DFT results

Calculations on Sc on Cd's site in zinc-blende CdTe [F-43m] (charge +1, atom: Cd with 4 Te at 2.82 to 2.90 Å, 4.7 Å from the defect) with r²SCAN ΔSCF (remark: such values missed their lab check, which had only other elements) yield a Cd 3d BE shift vs. pristine crystal of 0.30 eV, a Cd 3d BE shift due to initial-state effects, relative to the perfect lattice of 0.30 eV and a final-state term of the Cd 3d CLS (referenced to the defect-free bulk) of 0.00 eV.

With HSE06 ΔSCF on r²SCAN geometries, we obtain for a gallium interstitial adjacent to a substitutional cadmium impurity at the gallium site (Ga_i–Cd_Ga) in gallium(III) nitride (GaN) (charge +2, atom: Cd with 5 N at 2.05 to 2.43 Å and 5 Ga at 2.40 to 2.62 Å, part of the defect) (remark: such values missed their lab check, which had only other elements) a Cd 3d core-level binding energy shift relative to substitutional Cd on the Ga site in charge state -1 of 2.89 eV.